Computed values

Within r2SCAN, amorphous Sn71Al15In14 oxide (remark: a learned potential made the glass) is found to have a static k value of 14.140.
Within r2SCAN, amorphous Hf72Al28 oxide (remark: a learned potential made the glass) is found to have a static k value of 17.173.
Within r2SCAN, amorphous Ta75Al14Zr11 oxide (remark: a learned potential made the glass) is found to have a static k value of 16.235.
amorphous Si72P28 oxide was studied in r2SCAN (remark: a learned potential made the glass), where its static k value equals 4.172.
glassy (Al2O3)0.343(SrO)0.277(HfO2)0.263(La2O3)0.117 was studied in r2SCAN (remark: a learned potential made the glass), where its static k value equals 13.949.
glassy Ge35Sb24Te29S12 (at.%) was studied in r2SCAN (remark: a learned potential made the glass), where its static k value equals 29.818.
Within r2SCAN, amorphous Hf80Zr11Al9 oxide (remark: a learned potential made the glass) is found to have a static k value of 18.605.
amorphous Si21Se79 was studied in r2SCAN (remark: a learned potential made the glass), where its static k value equals 6.385.
Within r2SCAN, glassy (Al2O3)0.429(HfO2)0.286(SiO2)0.286 (remark: a learned potential made the glass) is found to have a static k value of 9.339.
glassy Hf0.55Al0.23Zr0.22O1.616N0.18 was studied in r2SCAN (remark: a learned potential made the glass), where its static k value equals 18.519.
Within r2SCAN, amorphous Al42Zn28Si24P6 oxide (remark: a learned potential made the glass) is found to have a static k value of 8.120.
glassy (La2O3)0.536(Al2O3)0.282(HfO2)0.182 was studied in r2SCAN (remark: a learned potential made the glass), where its static k value equals 18.935.
glassy (SnO2)0.56(MgO)0.23(ZnO)0.16(WO3)0.05 was studied in r2SCAN (remark: a learned potential made the glass), where its static k value equals 13.429.
glassy (La2O3)0.575(SiO2)0.425 was studied in r2SCAN (remark: a learned potential made the glass), where its static k value equals 19.112.
Within r2SCAN, glassy Hf0.51Y0.28Al0.21O0.753N0.668 (remark: a learned potential made the glass) is found to have a static k value of 21.081.
amorphous Al60La40 oxynitride with 44% N was studied in r2SCAN (remark: a learned potential made the glass), where its static k value equals 18.068.
Within r2SCAN, glassy Ge27Se14S59 (at.%) (remark: a learned potential made the glass) is found to have a static k value of 6.553.
Within r2SCAN, glassy (Al2O3)0.389(SiO2)0.472(GeO2)0.139 (remark: a learned potential made the glass) is found to have a static k value of 6.622.
glassy Si0.73Ca0.27O0.957N0.515 was studied in r2SCAN (remark: a learned potential made the glass), where its static k value equals 8.371.
Within r2SCAN, glassy H31B27C23N19 (2.721 g/cm3) (remark: a learned potential made the glass) is found to have a static k value of 7.584.
glassy (ZrO2)0.895(Ta2O5)0.105 was studied in r2SCAN (remark: a learned potential made the glass), where its static k value equals 22.940.
Within r2SCAN, amorphous Hf58Zr28La14 oxynitride with 44% N (remark: a learned potential made the glass) is found to have a static k value of 25.737.
Within r2SCAN, amorphous Al72Hf28 oxide (remark: a learned potential made the glass) is found to have a static k value of 11.413.
Within r2SCAN, amorphous 61.1SiO2–18.8Al2O3–14.6B2O3–5.6P2O5 (mol%) (remark: a learned potential made the glass) is found to have a static k value of 4.670.